cubic AlP(100)/cubic ZnS(100) stack, coincidence cell 2 | HSE06 (remark: this method missed its lab check) | conduction band offset ΔE_c (positive if lower in ZnS) -0.83 eV
3C-SiC(001) contacted by ZrAl3 | r2SCAN | interfacial energy 2.29 J m-2
InAlAs2(001) contacted by Pd2Si | r2SCAN with HSE06 band edges (remark: this method failed a lab check: a barrier's change between two contacts on one III–V crystal; this method failed a lab check: a barrier's change between two nitrides or other such compounds on Si or Ge) | barrier height Φ_Bn 0.58 eV | barrier height Φ_Bp 0.78 eV
scheelite ZrGeO4(001) deposited on orthorhombic Si2CN4(100) | r2SCAN+rVV10 | ideal work of separation 1.60 J m-2 | smallest cross-interface atomic separation 1.65 Å | interface dipole Δ -0.58 eV
SiO2(amorphous)/HfO2(largely crystalline) with a layer of 75% Dy–25% Ti mixed oxide | r2SCAN (remark: a learned potential made the glass) | ΔVt -0.188 V | extra thickness 2.526 Å | energy difference ΔE per cation relative to the parent oxide crystal -0.018 eV
rhombohedral GeSb2Te4(0001) deposited on trigonal MgO2H2(0001) | r2SCAN+rVV10 | ideal work of separation 0.24 J m-2 | smallest cross-interface atomic separation 2.62 Å | interface dipole Δ 0.23 eV
a-Hf0.8Mg0.2O1.1N0.47 on top of GaN | dielectric-dependent PBE0 (remark: a learned potential made the glass) | calculated insulator bandgap E_g 4.484 eV
crystalline CrTa on amorphous HfO2 with 7 O/nm² between them | r2SCAN with HSE06 band edges (remark: a learned potential made the glass; doubtful) | barrier height Φ_Bp 3.715 eV
La(111)/FeB-type TiB(210) stack | r2SCAN+rVV10 | ideal work of separation 2.76 J m-2 | metal–substrate work of adhesion W_a (not exceeding 2σ_metal) 1.70 J m-2 | equilibrium contact angle 0 deg | equilibrium interfacial distance d_0 2.25 Å
cubic TaN(100)/tetragonal AlInAs2(100) [zincblende (110)] | r2SCAN+rVV10 with HSE06 band edges (remark: this method failed a lab check: a barrier's change between two metals on one substrate) | barrier height Φ_Bn 1.02 eV | barrier height Φ_Bp 0.38 eV
polar orthorhombic ZrO2(100) deposited on body-centered cubic Mo(100) | r2SCAN+rVV10 (remark: this method missed its lab check) | static ε_zz of the film (z along the normal) 21.0
hexagonal CdSe(10-10)/anticotunnite Cs2S(101) stack | r2SCAN+rVV10 with HSE06 band edges | valence band offset ΔE_v (positive if lower in Cs2S) -1.50 eV | conduction band offset ΔE_c (positive if lower in Cs2S) -3.26 eV
P-6m2 GaSe(0001) on Fm-3m CaF2(111) | r2SCAN+rVV10 | ideal work of separation 0.32 J m-2 | smallest cross-interface atomic separation 3.34 Å | interface dipole Δ -0.27 eV
cubic C(111) deposited on body-centered cubic Mo(111) | r2SCAN+rVV10 (remark: this method missed its lab check) | out-of-plane high-frequency dielectric constant of the film 5.91
hexagonal MoP(10-10) deposited on trirutile MgSb2O6(100) | r2SCAN+rVV10 | smallest cross-interface atomic separation 1.57 Å | interface dipole Δ -0.82 eV
a-Sr0.8Al0.2O0.8N0.2 on top of 4H-SiC | r2SCAN with hybrid band edges (remark: a learned potential made the glass; this method failed a lab check: barrier for electrons) | conduction band offset (CBO, Sr0.8Al0.2O0.8N0.2 relative to 4H-SiC) -0.573 eV